hybrid DFT (HSE06) predicts that BaCa₃Co₂N₂Na₂ (space group Fmmm, #69) has a calculated energy band gap of 0.00 eV.

DFT (r2SCAN) predicts that Cr₂N₅Ti₃ (space group Immm, #71) has a N(E) within ~0.2 eV of E_F of 0.341 states/eV per atom, a spin polarization near E_F of -12.80 % and a largest single-site spin moment (m_max) of 2.635 μ_B.

r²SCAN+rVV10 predicts that a neutral Ge vacancy in Ti3Pt3GeSi2 (space group Imm2) (36-atom cell) (remark: doubtful: the moment doesn't fit the electron count, so bands are partly filled on this k-mesh) has a net spin magnetic moment per cell of 0.889 μ_B and a largest single-site spin moment (m_max) of 0.168 μ_B.

rMS-RPBEl predicts that a Hf dopant on a Ti site (Hf_Ti) (next to 2 As, 3 Ga and 10 Ti) in As₃Ga₃Ti₁₀ (space group P-62m, #189) (site fraction 1/20) (remark: doubtful: it includes the strain energy of another functional's geometry) has a substitutional energy of -0.10 eV.

DFT (r2SCAN) gives a (100) slab of La₂STe₂ (space group Cmc2₁, #36) (9.0 Å thin film) a calculated minimum direct band gap of 1.550 eV.

DFT (r2SCAN) predicts that Al₃As₂InSb₂ (space group P1, #1) has a hole eff. mass (directional harmonic avg.) of 0.191 m₀ and a ΔE_mix vs. Cm InAl₃Sb₄ and Cm InAl₃As₄ of 34.64 meV/atom.

HISS+SOC predicts that a (100) slab of CsH₄KPd (space group I-4m2, #119) (9.1 Å thin film) has a calculated minimum direct band gap of 4.251 eV.

hybrid DFT (HSE06) predicts that Sc2Ru3In (space group Cmmm) has a N(E) within ~0.2 eV of E_F of 0.553 states/eV per atom.

hybrid DFT (HSE06) gives Li substituting for Cr in TaCr2 (space group Fd-3m) (25% Li) a N(E) within ~0.4 eV of E_F of 0.651 states/eV per atom.

DFT (r2SCAN) gives a (110) slab of Ag₈Au (space group I4/mmm, #139) (18.2 Å thin film) a N(E) within ~0.2 eV of E_F of 0.248 states/eV per atom.

HSEsol predicts that CdGa₂₃Sc₈ (space group P4/mmm, #123) has a N(E) within ~0.4 eV of E_F of 0.285 states/eV per atom.

PET-OMat-S (machine-learned potential) gives a neutral missing Ga atom (v_Ga) (site 1 of 5) in AlGa₇Sb₈ (space group Pmm2, #25) (32 atoms per supercell, pure elements as reference) a formation enthalpy of 1.95 eV.